Calculated properties

Calculations on tetragonal (P42/nmc) Hf0.5Zr0.5O2 with Al on 6.25% of the cation sites, Ge on 3.12% of the cation sites and compensating vacancies on 1.56% of the O sites (stress-free, one quasi-random Zr15Hf14Al2GeO63 cell) with r2SCAN+rVV10 (remark: this method missed its lab check; the tetragonal cell is distorted, and is tetragonal only on average) yield a ΔE relative to the polar Pca2_1 phase of -19.5 meV per formula unit.

Calculations on In-Ta co-doped Pbcn HfO₂ (12.5 cat.% In, 12.5 cat.% Ta) (zero stress, one Hf₂₄In₄Ta₄O₆₄ special quasirandom structure (SQS)) with DFT-LDA (remark: not checked against measurements) yield a ΔE relative to the polar Pca2_1 phase of 78.3 meV per formula unit.

With r2SCAN+rVV10, we obtain for antipolar orthorhombic (Pbca) ZrO2 with Sc on 3.12% of the cation sites and F on 1.56% of the anion sites (stress-free, one quasi-random Zr31ScO63F cell) (remark: not checked against measurements) a ΔE relative to the polar Pca2_1 phase of -12.9 meV per formula unit.

Calculations on baddeleyite-type (P21/c) ZrO₂ with 1.56% of O sites left empty and no charge compensation of the vacancies (variable-cell relaxation to zero stress, Zr₃₂O₆₃ supercell) with DFT (PBEsol) (remark: not checked against measurements) yield a ΔE relative to the polar Pca2_1 phase of -46.5 meV per formula unit.

With r2SCAN+rVV10, we obtain for antipolar orthorhombic (Pbca) ZrO2 with Y on 6.25% of the cation sites, Si on 3.12% of the cation sites and compensating vacancies on 1.56% of the O sites (stress-free, one quasi-random Zr29Y2SiO63 cell) (remark: not checked against measurements) a ΔE relative to the polar Pca2_1 phase of -1.6 meV per formula unit.

With r2SCAN+rVV10, we obtain for tetragonal (P42/nmc) HfO₂:Co with Co at a cation-site fraction of 3.12% and compensating V_O at an O-site fraction of 1.56% (zero stress, one Hf₃₁CoO₆₃ special quasirandom structure (SQS)) (remark: this method missed its lab check) a ΔE relative to the polar Pca2_1 phase of 60.1 meV per formula unit.

With HSE06 on r2SCAN+rVV10 geometries, we obtain for non-polar orthorhombic (Pbcn) HfO2 with Lu on 12.5% of the cation sites and Nb on 12.5% of the cation sites (stress-free, one quasi-random Hf24Lu4Nb4O64 cell) (remark: not checked against measurements) a ΔE relative to the polar Pca2_1 phase of -20.7 meV per formula unit.

Calculations on antipolar o-HfO₂ (Pbca) containing 3.12% La and 3.12% Sc on a cation basis plus compensating V_O on 1.56% of the O sublattice (zero stress, one Hf₃₀LaScO₆₃ special quasirandom structure (SQS)) with DFT (PBEsol) (remark: not checked against measurements) yield a ΔE relative to the polar Pca2_1 phase of -15.3 meV per formula unit.

Calculations on tetragonal Hf₀.₂₅Zr₀.₇₅O₂ (P42/nmc) whose O sites are 1.56% vacant, uncompensated (zero stress, one Zr₂₄Hf₈O₆₃ special quasirandom structure (SQS)) with r2SCAN+rVV10 (remark: this method missed its lab check) yield a ΔE relative to the polar Pca2_1 phase of 37.5 meV per formula unit.

Calculations on monoclinic HfO₂, space group P21/c, doped with cadmium (9.38% of cation sites) and containing 4.69% compensating oxygen vacancies (zero stress, one Hf₂₉Cd₃O₆₁ special quasirandom structure (SQS)) with DFT (r2SCAN) (remark: not checked against measurements) yield a ΔE relative to the polar Pca2_1 phase of -35.2 meV per formula unit.

Calculations on Ge:Hf₀.₅Zr₀.₅O₂, monoclinic P21/c, with Ge on 3.12% of cation sites and uncompensated V_O on 3.12% of O sites (zero stress, one Zr₁₆Hf₁₅GeO₆₂ special quasirandom structure (SQS)) with DFT (PBEsol) (remark: not checked against measurements) yield a ΔE relative to the polar Pca2_1 phase of -54.5 meV per formula unit.

Calculations on P42/nmc-phase ZrO₂ with 12.5% Al and 6.25% Si cation substitution, compensated by vacancies on 3.12% of the O sites (zero stress, one Zr₂₆Al₄Si₂O₆₂ special quasirandom structure (SQS)) with HSE06 on r2SCAN+rVV10 geometries (remark: the same calculation in r2SCAN+rVV10 missed its lab check; the polar phase is strongly distorted) yield a ΔE relative to the polar Pca2_1 phase of -120.6 meV per formula unit.

Calculations on Lu/Ta-codoped HfO₂ in the antipolar Pbca phase, 12.5 cation% Lu and 12.5 cation% Ta (zero stress, one Hf₂₄Lu₄Ta₄O₆₄ special quasirandom structure (SQS)) with DFT-LDA (remark: not checked against measurements) yield a ΔE relative to the polar Pca2_1 phase of -17.7 meV per formula unit.

Calculations on antipolar orthorhombic (Pbca) Hf0.5Zr0.5O2 with Pb on 9.38% of the cation sites and compensating vacancies on 4.69% of the O sites (stress-free, one quasi-random Zr15Hf14Pb3O61 cell) with DFT-LDA (remark: not checked against measurements) yield a ΔE relative to the polar Pca2_1 phase of -11.9 meV per formula unit.

With DFT (r2SCAN), we obtain for Hf₀.₅Zr₀.₅O₂, tetragonal, S.G. P42/nmc, cation sites 3.12% Gd and 3.12% Ta (zero stress, one Hf₁₅Zr₁₅GdTaO₆₄ special quasirandom structure (SQS)) (remark: the same calculation in r2SCAN+rVV10 missed its lab check) a ΔE relative to the polar Pca2_1 phase of 49.6 meV per formula unit.

Calculations on monoclinic (P21/c) HfO2 with La on 6.25% of the cation sites and W on 3.12% of the cation sites (stress-free, one quasi-random Hf29La2WO64 cell) with HSE06 on r2SCAN+rVV10 geometries (remark: not checked against measurements) yield a ΔE relative to the polar Pca2_1 phase of -46.8 meV per formula unit.

Calculations on antipolar o-Hf₀.₅Zr₀.₅O₂ (Pbca) containing 12.5% Al and 6.25% Ge on a cation basis plus compensating V_O on 3.12% of the O sublattice (zero stress, one Hf₁₃Zr₁₃Al₄Ge₂O₆₂ special quasirandom structure (SQS)) with r2SCAN+rVV10 (remark: not checked against measurements; the polar phase is strongly distorted) yield a ΔE relative to the polar Pca2_1 phase of 2.9 meV per formula unit.

Calculations on antipolar orthorhombic (Pbca) ZrO2 with Y on 6.25% of the cation sites and Nb on 6.25% of the cation sites (stress-free, one quasi-random Zr28Y2Nb2O64 cell) with HSE06 on r2SCAN+rVV10 geometries (remark: not checked against measurements) yield a ΔE relative to the polar Pca2_1 phase of -5.8 meV per formula unit.

With DFT (PBEsol), we obtain for Sb-doped antipolar orthorhombic Pbca HfO₂ with 18.8% Sb on the cation sites and 4.69% charge-compensating O vacancies on the O sites (zero stress, one Hf₂₆Sb₆O₆₁ special quasirandom structure (SQS)) (remark: not checked against measurements; a more distorted form of the stress-free antipolar phase is lower) a ΔE relative to the polar Pca2_1 phase of 12.5 meV per formula unit.

Calculations on monoclinic (P21/c) Hf0.5Zr0.5O2 with Mg on 6.25% of the cation sites and compensating vacancies on 3.12% of the O sites (stress-free, one quasi-random Hf15Zr15Mg2O62 cell) with DFT-LDA (remark: not checked against measurements) yield a ΔE relative to the polar Pca2_1 phase of -42.9 meV per formula unit.

With DFT-LDA, we obtain for antipolar orthorhombic (Pbca) HfO2 with Zr on 25% of the cation sites (stress-free, one quasi-random Hf24Zr8O64 cell) (remark: not checked against measurements) a ΔE relative to the polar Pca2_1 phase of -17.2 meV per formula unit.

Calculations on Sc/Ta-codoped ZrO₂ in the antipolar Pbca phase, 6.25 cation% Sc and 6.25 cation% Ta (zero stress, one Zr₂₈Sc₂Ta₂O₆₄ special quasirandom structure (SQS)) with DFT (r2SCAN) (remark: not checked against measurements) yield a ΔE relative to the polar Pca2_1 phase of -8.8 meV per formula unit.

Calculations on monoclinic P21/c HfO₂ co-doped with In (6.25%) and Nb (6.25%) on the cation sublattice (zero stress, one Hf₂₈In₂Nb₂O₆₄ special quasirandom structure (SQS)) with DFT-LDA (remark: not checked against measurements) yield a ΔE relative to the polar Pca2_1 phase of -41.3 meV per formula unit.

Calculations on tetragonal (P42/nmc) ZrO₂:Cr with Cr at a cation-site fraction of 6.25% and compensating V_O at an O-site fraction of 1.56% (zero stress, one Zr₃₀Cr₂O₆₃ special quasirandom structure (SQS)) with DFT (r2SCAN) (remark: the same calculation in r2SCAN+rVV10 missed its lab check) yield a ΔE relative to the polar Pca2_1 phase of 26.3 meV per formula unit.